Calculated properties

Compound, Symmetry, System, Functional, Remark, Result
CuRu4Zr5, P4/mmm, "(110) surface, 9.1 Å film", hybrid DFT (HSE06), -, work function Φ 4.23 eV
MnO4Pd, -, "point defect F_O (next to 2 Mn and 1 Pd) in a sheet, 1 in 24", r²SCAN+rVV10, not the ground state, CBM depth below vacuum 6.55 eV
Nb2Ta2Ti, C2/m, "(100) surface, 6.7 Å film", hybrid DFT (HSE06), -, computed band gap 0.00 eV
TiSi2C3, Cm, "Bi substituting for Si (site 1 of 4), 1 in 16", HSEsol, -, computed widest band gap in the vicinity of the Fermi level 2.116 eV; computed HOMO-LUMO energy gap ΔE_HL 0.000 eV; net spin magnetic moment per cell 1 μ_B; largest local spin magnetic moment μ_spin 0.093 μ_B
Ba2AuZn3, Fmmm, "Cu substituting for Au, 1 in 4", DFT-PBEsol, -, energy of substitution 1.38 eV
Al2AsIn2Sb3, P1, "(010) surface, 8.8 Å film", optPBE-vdW, -, computed minimum direct band gap 1.081 eV
As4CaMg5, P-3m1, "point defect Al_Mg (site 1 of 3), 1 in 35", DFT (r2SCAN), -, net spin magnetic moment per cell 1 μ_B; largest local spin magnetic moment μ_spin 0.352 μ_B
AlCr8Zr3, P3m1, "point defect v_Zr⁰ (next to 12 Cr and 4 Zr), 36-atom cell", DFT (r2SCAN), -, DOS near E_F (about ±0.4 eV) 1.042 states/eV per atom